Within r2SCAN-D4/SMD//B3LYP-D4, the aqueous oxidation of the Ge-Si bond of GeH2-Si on an edge of a ten-atom cage cut from silicon and capped with H, as on a (100) face, with Si elsewhere (a cluster model of SiGe) by HO2⁻ (microsolvated by 3 additional H2O, c(etchant) = 1 mol/L, oxidation in multiple steps) (remark: this method missed its lab check; ωB97M-V's barriers for Ge and SiGe are far above those from measured etch rates) is found to have a ΔG‡ at 25 °C (maximum rise in G from the reactants or any prior minimum) of 35.4 kJ/mol and a log10 of the reaction rate per bond in 1/s from the Eyring equation at 25 °C with 1 M etchant of 6.6.
The etch step (*Si)2(*SiH)CH + H(g) → (*Si)2CH2 + *SiH• (H• breaking the C-Si dimer bond, from the C side; C in place of the reacting Si atom) on silicon (100) surface in the 2×1 reconstruction with one hydrogen atom at each end of every dimer (cell area 1.18 nm²) was studied in HSE06-D3(BJ)//r2SCAN+rVV10 (remark: its k-points omit Γ, so the gap may be too wide), where its calculated band gap of the thin slab before the reaction step, including surface states equals 2.08 eV, its slab valence band maximum (VBM) including surface states, relative to vacuum, before reaction equals -5.45 eV, its LUMO level of the slab before the etch step (E_vac = 0) equals -3.37 eV, its calculated Eg (thin slab with surface states, after the step, any gaseous product desorbed) equals 1.65 eV, its highest occupied energy level of the slab relative to vacuum after the reaction step and removal of any gaseous product equals -5.28 eV and its lowest unoccupied energy level of the slab relative to vacuum after the reaction step and removal of any gaseous product equals -3.63 eV.
Within r2SCAN with HSE06 band edges, a molybdenum substitutional on tantalum in B-Ta2O5 (remark: not converged with the cell's size; less sure for a partly filled d or f shell; a charge may not be stable; the host's gap is unsure) is found to have a charge-state transition level (3-/2-) referenced to the VBM of 4.56 eV and a charge-state transition level (3-/2-) under the CBM of 0.18 eV.
Within HSE06-D3(BJ)//r2SCAN+rVV10, the etch step (*O)2Si(OH)2 + H2O(g) + NH3(g) → (*O)Si(OH)3 + *OH + NH3(g) (H2O breaking the Si-O back bond, with NH3 as the proton's relay; once the site has reacted with 1 H2O) on low-cristobalite SiO2(101) carrying 4.9 single silanol (≡Si–OH) sites per nm² (cell area 1.63 nm²) (remark: r2SCAN+rVV10 missed its lab check on barriers; a higher saddle may lie on the way; the saddle covers only a later part of the step) is found to have a forward barrier from the adsorbed state of 1.02 eV and a transition-state energy relative to the separated reactants of -0.31 eV.
Within a collision-limit estimate on CCSD(T)//PBE0-D3(BJ), the gas-phase reaction Zr(nBu)Cl3 → ZrCl3 + nBu (remark: not checked against measurements) is found to have an upper-limit estimate of log10(k∞ / s⁻¹) at T = 200 °C of -11.8, an upper-limit estimate of log10(k∞ / s⁻¹) at T = 300 °C of -6.3 and an upper-limit estimate of log10(k∞ / s⁻¹) at T = 400 °C of -2.5.
AlH(acac)* → AlH* + acac* on Ru(0001) (acac: acetylacetonate) was studied in rev-vdW-DF2 (remark: this method missed its lab check), where its activation barrier relative to the adsorbed reactant equals 1.30 eV.
Within r2SCAN + transition-state theory, oxygen vacancy in amorphous In–Zn–O (In:Zn = 5:1) (averaged over samples) (remark: a learned potential made the glass; not checked against measurements) is found to have an activation energy for defect diffusion (charge +2, 100–400 °C) of 1.15 eV.
Within r2SCAN+rVV10//rev-vdW-DF2, the reaction MoOBr2* → MoOBr* + Br* on Si-terminated hexagonal MoSi2(10-11) (remark: this method puts whole depositions too far uphill; the surface itself rearranges) is found to have an energy change of the surface reaction, each species adsorbed on its own of -0.13 eV.
the reaction CH3C(O)2CHC(CH3)O* → acac* + O* on Ir(111) (acac: acetylacetonate) was studied in optB88-vdW//rev-vdW-DF2 (remark: the same calculation in rev-vdW-DF2 missed its lab check), where its activation barrier relative to the adsorbed reactant equals 0.82 eV.
a Si dangling bond (backed by three Si) with added H near the interface of HfO2/SiO2 on Si(001) (model 2) (0.8 Å into the Si from interface 1, the upper (001) face of Si against SiO2) was studied in r²SCAN (remark: one site in one model; a lower structure may be missing; the same calculation in HSE06 missed its lab check), where its dissociation energy for release of a free H atom, defect charge q = 0 in both initial and final states equals 3.46 eV, its dissociation energy to release a free H atom with the Fermi level at the VBM of Si (positive if bound) equals 3.46 eV, its binding energy Eb with respect to a free H atom (EF at Si mid-gap, Eb > 0 if bound) equals 3.46 eV and its BE relative to gas-phase atomic H (EC − EF = 0 in Si, positive = favorable binding) equals 3.26 eV.
An O atom (bonded to 3 In and 1 Ga at 1.88 to 2.42 Å) in amorphous multicomponent oxide with In, Ga and Zn cations in a mole ratio of 3:1:2 (defect-free quenched configuration #6) was studied in r²SCAN (remark: such values missed their lab check; a learned potential made the glass), where its C_Q(¹⁷O) equals 2.80 MHz and its asymmetry parameter of the nuclear quadrupole interaction equals 0.69.
cleavage of iodine from surface-bound SiFI, with SiF and I both staying adsorbed, on NiSi2(111) terminated by silicon was studied in harmonic transition-state theory on rev-vdW-DF2 (remark: this method missed its lab check on barriers; no saddle, as the path falls straight to the products), where its 200 °C forward rate constant, log10(k/s⁻¹) equals 12.7, its 300 °C forward rate constant, log10(k/s⁻¹) equals 12.6, its 400 °C forward rate constant, log10(k/s⁻¹) equals 12.6 and its log10(k_rev/s⁻¹) at 300 °C, per site at unit coverages equals 11.1.